Computed values

In5Al3AsPSb6 (Pm) | RPBE (remark: doubtful: it includes the strain energy of another functional's geometry) | E$_{mix}$ (ref. In$_{5}$Al$_{3}$As$_{2}$Sb$_{6}$ and In$_{5}$Al$_{3}$P$_{2}$Sb$_{6}$, both Pm) 1.871 meV atom⁻¹